DFT results

Task: estimate the transition-state theory on rev-vdW-DF2//r²SCAN+rVV10 (no better than guessing on published processes) result for the initial uptake of (cyclopentadienyl)tris(dimethylamido)hafnium after the inhibitor N,N-dimethylaniline (100 Pa; a layer with a one-molecule gap in each cell wherever it stays) on clean W(110) vs. amorphous SiO<sub>2</sub> with 4.1 OH/nm² (precursor at 10 Pa) (remark: this method missed its lab check on sticking probabilities; first steps on ideal surfaces, not a film's selectivity; one patch of a glass that a learned potential made; the slab has a lower form; this approach missed its lab check on selectivity).
Answer: log10 of the uptake rate ratio of W(110) to SiO<sub>2</sub> at 150 °C 0.0, log10 of the uptake rate ratio of W(110) to SiO<sub>2</sub> at 250 °C 0.0 and log10 of the uptake rate ratio of W(110) to SiO<sub>2</sub> at 350 °C -0.4